Simulation summary

| Compound | Symmetry | Case | Functional | Remark | Maximum zone-center phonon frequency (no LO-TO splitting) [cm⁻¹] |
|---|---|---|---|---|---|
| nickel metasilicate | R-3 | -2.25% uniaxial strain along [0001] | HSE06 | without LO-TO splitting | 817 |
| PbGe3Si | Imm2 | +1.5% uniaxial strain along [010] | PET-MAD-S 1.6 (machine-learned potential) | without LO-TO splitting | 432 |
| In2GaSb3 | Imm2 | - | r2SCAN | without LO-TO splitting | 205 |
| plutonium(III) chloride | P6$_{3}$/m | +1.5% biaxial strain in the (0001) plane | PBEsol | without LO-TO splitting | 234 |
| LuAlO3 | R-3c | - | PBEsol | without LO-TO splitting | 760 |
| Cu$_{2}$BaGeSe$_{4}$ | I222 | -0.75% biaxial strain in the (001) plane | PET-MAD-S 1.6+D3(BJ) (machine-learned potential) | without LO-TO splitting | 276 |
| Ra2ZnWO6 | Fm-3m | - | r2SCAN | without LO-TO splitting | 779 |
| Mg$_{2}$Be$_{2}$Se$_{3}$Te | R3m | - | PBEsol | without LO-TO splitting | 544 |
| copper mercury telluride Cu$_{2}$HgTe$_{2}$ | Pmmn | - | r2SCAN | without LO-TO splitting | 156 |
| lanthanum cobalt nickel arsenide LaCoNiAs$_{2}$ | I-4m2 | -3% uniaxial strain along [001] | PBEsol | without LO-TO splitting | 255 |
| AgCdPO$_{4}$ | I-4 | - | PBEsol | without LO-TO splitting | 981 |
| Nb$_{5}$Pd intermetallic | Cmmm | - | PBEsol | without LO-TO splitting | 241 |